Crystal	Space group	System	Theory	Remark	Result
Al6Ge5	R-3c	N on Ge's site, site 12c at 0 0 0.14	HSE06	further charges may be stable	(0/+1) donor level above the valence band 0.44 eV; (0/+1) donor level below the conduction band 0.39 eV; (−1/0) acceptor level above the valence band 0.52 eV; (−1/0) acceptor level below the conduction band 0.30 eV; (−3/−1) transition level above the valence band 0.63 eV; (−3/−1) transition level below the conduction band 0.20 eV
Al2AsSb	I-42d	Sb-on-Al antisite defect	DD-RSH-CAM	-	(0/+1) donor level above the valence band 1.08 eV; (0/+1) donor level below the conduction band 0.83 eV
orthorhombic AgAlO2	-	Mn replacing Al	r2SCAN with HSE06 band edges	further charges may be stable	(+1/+2) double donor level above the valence band 0.75 eV; (0/+1) donor level below the conduction band 0.76 eV
Ca2Sn	Pnma	N replacing Sn	HSE06	-	(0/+1) donor level above the valence band 0.18 eV; (0/+1) donor level below the conduction band 0.21 eV
scheelite-type KO4Tc	-	vanadium replacing Tc	r2SCAN with HSE06 band edges	-	(0/+1) donor level above the valence band 2.34 eV; (0/+1) donor level below the conduction band 2.43 eV; (−2/−1) double acceptor level below the conduction band 0.15 eV
BaGe4Rh2S6	Pbca	S vacancy, Wyckoff 8c, x = 0.0, y = 0.55, z = 0.0	HSE06	-	(+1/+2) double donor level above the valence band 0.65 eV; (+1/+2) double donor level below the conduction band 1.41 eV; (0/+1) donor level above the valence band 0.70 eV; (0/+1) donor level below the conduction band 1.36 eV; (−2/0) transition level above the valence band 1.55 eV; (−2/0) transition level below the conduction band 0.51 eV
Cd2SiAs4	Pnma	interstitial H	DD-RSH-CAM	-	(−1/+1) transition level above the valence band 0.30 eV; (−1/+1) transition level below the conduction band 0.47 eV
AlCuHg2Te4	Pmn21	H in an interstitial position	HSE06	-	(−1/+1) transition level above the valence band 0.60 eV; (−1/+1) transition level below the conduction band 0.41 eV